Computed values

According to optB86b-vdW, defect chalcopyrite HgGa2Se4 (I-4) has a total magnetic moment per atom of 0.00 μB/atom.
At the hybrid DFT (HSE06) level, Cu6TaVS8 (P-4m2, no. 115) shows a total magnetic moment per atom of 0.00 μB/atom.
According to DFT (r2SCAN), CoBe3 (P4/mmm, no. 123) has a total magnetic moment per atom of 0.00 μB/atom.
According to hybrid DFT (HSE06), LaVO4 (P2_1/c, no. 14) has a total magnetic moment per atom of 0.00 μB/atom.
According to DFT (r2SCAN), KGdCu2P2 (P-3m1, no. 164) (remark: the magnetic order is undecided) has a total magnetic moment per atom of 1.17 μB/atom.
According to hybrid DFT (HSE06), Pr2GeP (P21/c) (remark: 4f moments left out) has a total magnetic moment per atom of 0.00 μB/atom.
According to r2SCAN+rVV10, Sc6In2O (Fm-3m, no. 225) has a total magnetic moment per atom of 0.42 μB/atom.
At the r2SCANh level, Ca7Sn16NbO32 (Cm, no. 8) (remark: the magnetic order is undecided) shows a total magnetic moment per atom of 0.05 μB/atom.
According to DFT (r2SCAN), NaLaTiO4 (P4/nmm) has a total magnetic moment per atom of 0.00 μB/atom.
At the DFT (r2SCAN) level, G-phase Sc6Co16Si7 shows a total magnetic moment per atom of 0.00 μB/atom.
At the DFT-PBEsol level, Cu72AgSi23 (P-6m2, no. 187) shows a total magnetic moment per atom of 0.00 μB/atom.
According to DFT (r2SCAN), Y2RuAg (P4/mmm, no. 123) has a total magnetic moment per atom of 0.00 μB/atom.
At the DFT (r2SCAN) level, ScTi16Fe15 (Fm-3m, no. 225) shows a total magnetic moment per atom of 0.16 μB/atom.
At the DFT (r2SCAN) level, ScZr2N3 (P6_3mc, no. 186) shows a total magnetic moment per atom of 0.00 μB/atom.
According to r2SCAN+U, delafossite AgGaO2 (R-3m, no. 166) has a total magnetic moment per atom of 0.00 μB/atom.
At the DFT (r2SCAN) level, Ca6TiO8 (Fm-3m, no. 225) shows a total magnetic moment per atom of 0.00 μB/atom.
At the r2SCAN+rVV10 level, beta-Sn shows a total magnetic moment per atom of 0.00 μB/atom.
According to r2SCAN+rVV10, Sc2SbSe (Pmmn, no. 59) has a total magnetic moment per atom of 0.00 μB/atom.
At the DFT (r2SCAN) level, eta-Mo4Ni2C shows a total magnetic moment per atom of 0.00 μB/atom.
At the r2SCAN+rVV10 level, orthorhombic V2O5 (Pmmn, no. 59) shows a total magnetic moment per atom of 0.00 μB/atom.
According to DFT (r2SCAN), Ca4Ni3C4N (C2/m, no. 12) (remark: the magnetic order is undecided) has a total magnetic moment per atom of 0.00 μB/atom.
According to r2SCAN+rVV10, La3Pt4In7 (C2/m, no. 12) has a total magnetic moment per atom of 0.00 μB/atom.
According to DFT (r2SCAN), LaB2O4F (Pbca, no. 61) has a total magnetic moment per atom of 0.00 μB/atom.
At the DFT (r2SCAN) level, HfAg (P4/nmm) shows a total magnetic moment per atom of 0.00 μB/atom.